First-principles data

[HSE06 hybrid DFT] AgPdScZn (space group F-43m): compression modulus = 106 GPa
[PET-OMat-S (machine-learned potential)] ordered Ta0.5Nb0.5Pd (space group P4/mmm): compression modulus = 191 GPa
[DFT (PBEsol)] GaLaNiPt (space group R3m): compression modulus = 99 GPa
[HSE03+SOC] CaHf2O6Sr (space group Imm2): compression modulus = 169 GPa
[MACE-MPA-0 (machine-learned potential)] AlN6Sc2Y3 (space group C2/m): compression modulus = 182 GPa
[rVV10] Hf2ReS4Se4Ta (space group C2/m): compression modulus = 41 GPa
[PET-OMat-S (machine-learned potential)] LaYS2 (space group R3m): compression modulus = 80 GPa
[DFT (PBEsol)] AsCa2N3 (space group Cmc2_1): compression modulus = 108 GPa